Computed values

Formula & Symmetry & System & Theory & Remark & Result \\
\hline
dissociation of NiCl2* into NiCl* and Cl* on the Si-terminated NiSi2(111) surface precovered with 15.6 Si atoms/nm² & - & surface cell area 1.15 nm² & harmonic transition-state theory on r2SCAN+rVV10//rev-vdW-DF2 & the same calculation in rev-vdW-DF2 missed its lab check on clean surfaces' barriers; an adsorbed state may be short-lived; it may split as it lands & log10 of the forward rate constant in s⁻¹ (200 °C) 11.9; log10 of the forward rate constant in s⁻¹ (300 °C) 12.0; log10 of the forward rate constant in s⁻¹ (400 °C) 12.1 \\
Si–O bond cleavage in SiF3-OSiH3 (a cluster model of SiO2) by HF in aqueous solution & - & 4 additional explicit water molecules, 1 M etchant, associative mechanism & PBE0-D3(BJ)/SMD//B3LYP-D4 & this method missed its lab check & Gibbs energy of the product complex relative to the separated reactants (25 °C) 6.1 kJ/mol \\
C2SiTi3 & P63/mmc & Mn_i migration & RPBE on r2SCAN geometries & - & magnetic moment of Mn (at the transition state) 2.67 μB \\
bare m-HfO2(-111) & - & reaction SiCl3* → SiCl2* + Cl* (further dissociation; following Si2Cl6 → SiCl3* + SiCl3*; the grafted Si is bonded to one O of the surface; SiCl3 = trichlorosilyl), 1.31 nm² surface cell & transition-state theory on rev-vdW-DF2//r2SCAN+rVV10 & not checked against measurements & log10 of the rate constant of crossing the barrier in s⁻¹ (100 °C) 1.2; log10 of the rate constant of crossing the barrier in s⁻¹ (200 °C) 3.5; log10 of the rate constant of crossing the barrier in s⁻¹ (300 °C) 5.0; log10 of the rate constant of crossing the barrier in s⁻¹ (400 °C) 6.0 \\
non-crystalline Ga-Zn oxide of metal composition Ga:Zn = 2:1 & - & O atom (bonded to 2 Ga and 1 Zn; 3.08 Å from the defect) at an O vacancy (charge 0; the missing O was bonded to 3 Ga; nearest metals Ga at 1.5 Å, Ga at 1.9 Å, Ga at 2.2 Å, Ga at 3.1 Å and Zn at 3.4 Å) & r2SCAN meta-GGA & not checked against measurements; a learned potential made the glass; includes a lasting rearrangement of the glass; with the core hole its sign may differ & initial-state O 1s binding-energy shift (relative to its element's mean in the defect-free film) -0.36 eV; initial-state O 1s binding-energy shift (relative to the same atom without the defect) -0.41 eV \\
polar orthorhombic (Pca21) HfO2 with Ca on 6.25% of the cation sites and compensating vacancies on 3.12% of the O sites & - & clamped to the polar phase's (001) plane at +2% biaxial strain, in its own lowest orientation, one quasi-random Hf30Ca2O62 cell & r2SCAN+rVV10 & - & mean Bader charge of Ca 1.59 e; mean Bader charge of Hf 2.72 e; mean Bader charge of O -1.37 e \\
bare C54-TiSi2(001) & - & O atom (in CH3O; bonded to C, and to Ti of the surface) of reacted SiMe3(OMe) (split into C3H9Si (on Si and Ti) and CH3O (on Ti)), coverage 0.64 per nm² & RPBE ΔSCF on r2SCAN+rVV10 geometries & not checked against measurements; the thin slab distorts; the surface is metastable, as it has a lower form; other products may be lower & core-level O 1s binding-energy shift (relative to O bonded to C and Si in gaseous SiMe3(OMe), after adding the adsorbate-free surface's work function) -2.79 eV \\
the reactant complex of the gas-phase ligand exchange NiCl2 + Zn(C2H5)2 → Ni(C2H5)Cl + Zn(C2H5)Cl & - & triplet & ωB97X-D3(BJ) & - & entropy at 298 K and 1 bar relative to the separated reactants -132.9 J/(mol K); Cl-Zn distance (additional bond between the two reactants) 2.41 Å; Cl-Zn Mayer bond order (additional bond between the two reactants) 0.45; total Hirshfeld charge on the first reactant's atoms -0.30 e; net spin population on the first reactant's atoms 1.03 \\
HfO4Zr & Pc & hydrogen-vacancy pair (H_i–V_O), O position, neighbour shell 1 Hf + 2 Zr averaging 2.11 Å, spin moment 0 μB at q = -1, 1 μB at q = -2, metastable at q = -1 & HISS & the host also self-traps holes; such values missed their lab check & emission width at 0 K (hole capture at charge -2) 0.49 eV \\
an SnS-type monolayer of PbSnSSe (Sn and Se above, Pb and S below) & - & relaxed from a polar start & HSE06 on r2SCAN+rVV10 geometries & not checked against measurements & in-plane 2D polarization 157 pC/m; electrostatic potential step (vacuum above minus below) -0.794 V; effective charge of a metal atom over its polar displacement 4.8 e \\
amorphous Al2O3 with 7.2 OH per nm² & - & C atom (in a molecule with no bond to the surface; bonded to 3 H and C; one of 4 alike) of intact adsorbed SiH3(NiPr2), coverage 0.90 per nm² & r2SCAN ΔSCF on r2SCAN+rVV10 geometries & not checked against measurements; one small patch, and a learned potential made the glass; the surface is metastable, as it has a lower form & core-level C 1s binding-energy shift (relative to C bonded to 3 H and C in gaseous SiH3(NiPr2)) -0.22 eV; initial-state part of the C 1s shift (relative to C bonded to 3 H and C in gaseous SiH3(NiPr2)) 0.45 eV; final-state (screening) part of the C 1s shift (relative to C bonded to 3 H and C in gaseous SiH3(NiPr2)) -0.67 eV \\
oxygen interstitial close to the amorphous HfO2/amorphous InGaZnO4 interface & - & within amorphous InGaZnO4 at 5.9 Å from interface 2, bonding changes from 1 In + 1 O + 1 Zn at charge 0 to 1 Ga + 1 In + 1 Zn at charge -2 & TASK & one site in one model; the glass itself may hold the carrier; its depth differs with its charge; the same calculation in HSE06 missed its lab check & transition level above valence band of amorphous InGaZnO4 (0/-2) 0.79 eV \\
Si2H6* → SiH3SiH2* + H* on Co/Si-terminated CoSi(100) with 1.9 (EtCp) per nm² already adsorbed & - & surface cell area 1.56 nm² & harmonic transition-state theory on rev-vdW-DF2 & this method missed its lab check on clean surfaces' barriers & log10 of the backward rate constant in s⁻¹ (300 °C, per site at unit coverages) 7.5; log10 of the reaction probability per collision from the gas (300 °C, if the layer doesn't block it) 0.0 \\
Al3Sc & Pm-3m & randomly placed Cu atoms on Al sites, 2.9 per 100 lattice sites, or 4% of the Al sites, atoms at rest, averaged over directions & LDA + Kubo-Greenwood on PBEsol geometries & - & residual resistivity 9.9 μΩ cm; residual resistivity per defect concentration 3.4 μΩ cm per % of sites \\
adsorbate-free Mo(110) & - & band of the symmetric Mo-Si stretch of SiH bonded to four Mo (one mode per cell) at the reacting site after the step SiH2* → SiH* + H* (earlier: SiH4 dissociates at its bond to H, then the fragment gives H to the face), cell area 1.1 nm² & rev-vdW-DF2 & such values missed their lab check in r2SCAN+rVV10; the product may have lower forms & harmonic wavenumber 387 cm-1 \\
gaseous TeCl(OiPr) & - & name: chloro(isopropoxo)tellurium & G0W0@ωB97X-D3(BJ)//ωB97X-D3(BJ) & not checked against measurements & binding energy of occupied level 8 (counted from the highest, with levels of like energy grouped) 13.7 eV; binding energy of occupied level 9 (counted from the highest, with levels of like energy grouped) 14.1 eV; binding energy of occupied level 10 (counted from the highest, with levels of like energy grouped) 15.2 eV; binding energy of occupied level 11 (counted from the highest, with levels of like energy grouped) 15.7 eV; binding energy of occupied level 12 (counted from the highest, with levels of like energy grouped) 16.4 eV; binding energy of occupied level 13 (counted from the highest, with levels of like energy grouped) 19.1 eV \\
Mo2C & Pbcn & Fe migration by the vacancy mechanism, on Mo's site, paired with a vacancy of Mo, axes a < c < b & r2SCAN meta-GGA & - & Bader charge of Fe (at the transition state) 0.68 e; magnetic moment of Fe (at the transition state) 2.76 μB; relaxation volume (at the transition state) -4.7 Å³; shortest Fe-C distance (at the transition state) 2.03 Å \\
isolated Y atom on pristine Pnma-NiSi(010) (b < a, c) & - & - & r2SCAN+rVV10 & this method missed its lab check on barriers; the adatom is metastable, as it's lower once it enters or rearranges the surface; it may sink or react before it hops; probably depends on the cell's size; the thin slab distorts; the surface is metastable, as it has a lower form & hopping diffusion barrier in the second easiest direction 1.470 eV \\
amorphous Ga-Zn oxide (Ga:Zn = 1:1) & - & Ga atom (bonded to 5 O; 2.59 Å from the defect) at interstitial H (charge -1; as a hydroxyl; nearest metals Ga at 2.5 Å, Ga at 2.6 Å, Zn at 2.6 Å, Zn at 2.9 Å and Zn at 3.4 Å) & LAK on r2SCAN geometries & such values missed their lab check; a learned potential made the glass; metals trap two of the electrons; includes a lasting rearrangement of the glass & quadrupole coupling C_Q of ⁷¹Ga -5.2 MHz \\
non-crystalline In-Zn oxide of metal composition In:Zn = 5:1 & - & In atom (bonded to 5 O; 2.32 Å from the defect) at an O vacancy holding two H (charge +2; as one H on metal and a hydroxyl; the missing O was bonded to 3 In; nearest metals In at 2.0 Å, In at 2.1 Å, In at 2.3 Å, Zn at 3.4 Å and In at 3.6 Å) & LAK on r2SCAN geometries & such values missed their lab check, which had only other elements; a learned potential made the glass & quadrupole coupling C_Q of ¹¹⁵In 381 MHz \\
rutile GeO2 & P42/mnm & As on Ge's site next to Si on Ge's site, charge 0, spin 1/2, about C2v symmetry & HSE06 hybrid DFT & this charge is never the stable one & net spin on all the As atoms 0.28 electrons; net spin on all the Ge atoms 0.07 electrons; net spin on all the O atoms 0.64 electrons; net spin on all the Si atoms 0.01 electrons \\
zinc-blende GeSi & - & substitutional mercury on the silicon site (HgSi), an ordered alloy, charge -1, spin 1/2, about Cs symmetry, nucleus: Si with 4 Ge at 2.39 to 2.41 Å, 6.15 Å from the atom with the most spin, mean of 2 alike & HSE06 hybrid DFT & sensitive to the k-mesh; the isotropic part lacks core polarization & principal ²⁹Si hyperfine value (smallest in size) -9.41 MHz; principal ²⁹Si hyperfine value (middle in size) -9.98 MHz; principal ²⁹Si hyperfine value (largest in size) -21.3 MHz \\
reconstructed clean β-Si3N4(0001) surface after replacement of 2.0 N atoms per nm² with 3 Br each & - & reaction N(surface) + 3/2 Br2(g) → 3 Br(surface) + 1/2 N2(g), 1.50 nm² surface cell & r2SCAN+rVV10 & not checked against measurements; a rebuilt layer, which a real surface needn't reach; its edge-sharing tetrahedra may be unusually reactive & mean reaction energy (from zero up to this coverage) -8.00 eV \\
reaction CH3OH* → CH3* + OH* on Ru(0001) precovered with 2.9 tmm per nm² & - & 1.02 nm² cell, tmm: trimethylenemethane & rev-vdW-DF2 & this method missed its lab check on clean surfaces' barriers; a lower path, on which other bonds change too, may exist; only an estimate, as no saddle converged & activation barrier from the adsorbed reactant 1.86 eV; reverse activation barrier from the separately adsorbed products 2.40 eV; energy of the transition state relative to the gas-phase reactant 1.60 eV \\
F-43m phase of AlSb with Si-for-Sb substitution at 6.25% of the Sb positions (doping level 1.1×10²¹ cm⁻³) & - & periodic dopant array, charge state q = 0, cell fixed to the undoped r2SCAN+rVV10 lattice, no SOC & LAK on r2SCAN geometries & the same calculation in HSE06 missed its lab check & optical effective mass of the holes 0.450 m_e; unscreened plasma energy 1.81 eV \\
bare m-ZrO2(001) surface & - & O atom (in CH3O; bonded to C, and to 2 Zr of the surface) of reacted MeOH (split into CH3O (on Zr) and H (on O)), surface coverage 0.93 nm⁻² & r2SCAN ΔSCF on r2SCAN+rVV10 geometries & not checked against measurements; the surface is metastable, as it has a lower form; other products may be lower & core-level O 1s binding-energy shift (relative to O bonded to H and C in gaseous MeOH) -2.17 eV; initial-state part of the O 1s shift (relative to O bonded to H and C in gaseous MeOH) 0.75 eV; final-state (screening) part of the O 1s shift (relative to O bonded to H and C in gaseous MeOH) -2.92 eV \\
Al2Sc & Fd-3m & unsupported (100) film with a thickness of 1.07 nm, made, 11 atomic planes, Al termination top and bottom, 300 K, I ∥ the more conductive in-plane <110> axis & RPBE on rescaled r2SCAN geometries & not checked against measurements & ballistic conductance per width 5.09 G₀/nm; ballistic conductance per cross-sectional area 0.364 ×10¹⁵ S/m²; ratio to the bulk's ballistic conductance per area 0.683; ratio to the bulk's conductivity (at the same constant relaxation time) 0.419 \\
zinc-blende CdTe & F-43m & tellurium self-interstitial (Te_i), M_tot = 0 μ_B at q = +2, M_tot = 1 μ_B at q = +1 & HISS & the same atoms are lower as another defect; from an extrapolated curve; such values missed their lab check & relaxation energy (charge +2, from the geometry of charge +1) 0.93 eV \\
non-crystalline In-Ga oxide of metal composition In:Ga = 3:1 & - & In atom (bonded to 5 O and 1 H; to 5 O without the defect; 2.18 Å from the defect) at an O vacancy with one H 2.3 Å away (charge -1; as H on metal; the missing O was bonded to 3 In; the metals nearest to the vacant site are In at 1.3 Å, In at 2.0 Å, In at 2.5 Å, In at 3.7 Å and In at 3.8 Å) & HSE06 on r2SCAN geometries & such values missed their lab check, which had only other elements; a learned potential made the glass; the structure isn't a minimum in HSE06; it may ionize in a larger cell; metals trap two of the electrons, and in HSE06 such forms are almost never as stable as charge +1 & quadrupole coupling C_Q of ¹¹⁵In 171 MHz \\
aqueous-phase Si–N bond scission by HF + H3O⁺ in the SiCN model cluster SiF3-NHSi(CH3)3 & - & 3 additional explicit water molecules, 1 M preassociated etchant, associative pathway & PBE0-D3(BJ)/SMD//B3LYP-D4 & this method missed its lab check; another path, with a much lower barrier, may be taken instead; ωB97M-V's Si-N barriers are far below those from measured etch rates & Gibbs energy barrier at 25 °C (largest rise from the reactants or any minimum reached first, even off the path) 65.0 kJ/mol; log10 of the Eyring rate per bond in s⁻¹ (25 °C, 1 mol/L of preassociated etchant) 1.4 \\
reaction CuCl* → Cu* + Cl* on Al-terminated θ-CuAl2(001) precovered with 19.2 H per nm² & - & surface cell area 1.46 nm² & harmonic transition-state theory on rev-vdW-DF2 & this method missed its lab check on clean surfaces' barriers; the surface itself rearranges; the barrier may be too high, as the path starts above the reactants' lowest state; the saddle has no imaginary mode on a rigid slab; the layer rearranges into a higher form than its reference, and a lower one may exist; the saddle is mainly another motion than the bond's breaking & log10 of the backward rate constant in s⁻¹ (300 °C, per site at unit coverages) 6.2 \\
zircon-type HfO4Si & - & substitutional copper on the hafnium site (CuHf), M_tot = 3 μ_B at q = 0, M_tot = 2 μ_B at q = -1 & HISS & the same atoms are lower as another defect; the spin is unsure; this method missed its lab check & transition level above valence band (0/-1) 1.46 eV; transition level below conduction band (0/-1) 6.74 eV \\